{"compound": "Na₂PbP₂O₇", "space_group": "P1̄, no. 2", "method": "r²SCAN", "B0 [GPa]": 43}
{"compound": "C₁₀H₅Cl₂NO₂", "space_group": "P1̄, no. 2", "method": "r2SCAN+rVV10", "B0 [GPa]": 14}
{"compound": "LaYCo₂Si₂", "space_group": "P4mm, no. 99", "method": "r²SCAN", "B0 [GPa]": 70}
{"compound": "Yb₂Te₄O₁₁", "space_group": "C2/c, no. 15", "method": "r²SCAN", "B0 [GPa]": 63}
{"compound": "orthorhombic NaBH₄", "lab value": "NaBH4 (Fm-3m): bulk modulus = 15 GPa", "method": "r²SCAN", "B0 [GPa]": 22}
{"compound": "C₆H₈N₂O₆", "space_group": "P1̄, no. 2", "method": "r2SCAN+rVV10", "B0 [GPa]": 21}
{"compound": "LaMg₆Ag", "space_group": "R3̄m, no. 166", "method": "r²SCAN", "B0 [GPa]": 41}
{"compound": "Ca3Pt2", "space_group": "R-3", "method": "r²SCAN", "B0 [GPa]": 52}
{"compound": "KHAs2O6", "space_group": "P21/c", "method": "r²SCAN", "B0 [GPa]": 41}
{"compound": "Y2SnTe4", "space_group": "C2/m", "method": "r2SCAN+rVV10", "B0 [GPa]": 35}
{"compound": "Ba₂BiGeS₅", "space_group": "Cmc2₁, no. 36", "method": "r2SCAN+rVV10", "B0 [GPa]": 44}
{"compound": "Ca₂NiNbO₆", "space_group": "P2₁/m, no. 11", "method": "r2SCAN+U", "B0 [GPa]": 159}
{"compound": "LuCrO4", "space_group": "I4122", "method": "r2SCAN+U", "B0 [GPa]": 149}
{"compound": "Pd₅Pt", "space_group": "C2/m, no. 12", "method": "r²SCAN", "B0 [GPa]": 197}
{"compound": "Ag9In2Sn", "space_group": "P4/mmm", "method": "r²SCAN", "B0 [GPa]": 91}
{"compound": "C₁₈H₂₈MnN₆O₂S₂", "space_group": "P1̄, no. 2", "method": "r2SCAN+rVV10", "B0 [GPa]": 12}
{"compound": "Mn₂Ga₃", "space_group": "P4/m, no. 83", "method": "r²SCAN", "B0 [GPa]": 90}
{"compound": "RbBa₄P₃O", "space_group": "I4/mcm, no. 140", "method": "r2SCAN+rVV10", "B0 [GPa]": 35}
{"compound": "La₂RhAu₃Zn₄", "space_group": "P4̄m2, no. 115", "method": "r²SCAN", "B0 [GPa]": 99}
{"compound": "YTi₂Ga₄", "space_group": "I4/mmm, no. 139", "method": "r²SCAN", "B0 [GPa]": 102}
{"compound": "La₆FeGe₂", "space_group": "P6̄2m, no. 189", "method": "r²SCAN", "B0 [GPa]": 48}
{"compound": "CrO(PO4)", "space_group": "P-1", "method": "r2SCAN+U", "B0 [GPa]": 52}
{"compound": "Cu₅Au₆Ga", "space_group": "P2/m, no. 10", "method": "r²SCAN", "B0 [GPa]": 152}
{"compound": "Hf₆CoGa₂", "space_group": "P6̄2m, no. 189", "method": "r²SCAN", "B0 [GPa]": 127}